At the r2SCAN+rVV10 level, N2O adsorbate on a dried a-SiO2 slab with strained, exposed Si and 1.4 free OH groups/nm² (molecularly adsorbed at 0.69 per nm²) (remark: one small patch, and a learned potential made the glass; the surface is metastable, as it has a lower form) shows a net Bader charge on the adsorbate of -0.02 e and a vacuum level shift on adsorption of -0.09 eV.